crystal	space group	case	functional	electronic DOS in a window of about ±0.2 eV centered on the Fermi energy [states/eV per atom]
PtPdCaGe2(100) surface	P4/nmm, #129	8.6 Å thick layer	r2SCAN	0.517